Calculated properties

Pd(111) on a NaTaO3(010) substrate by r2SCAN+rVV10 => vertical distance across the interface 2.22 angstrom
F-43m SiGe(110) on R-3c AlF3(10-14) by r2SCAN+rVV10 => W_sep 0.643 J m-2, minimum distance across the interface d_min 1.84 angstrom, potential step due to the interface dipole -1.11 eV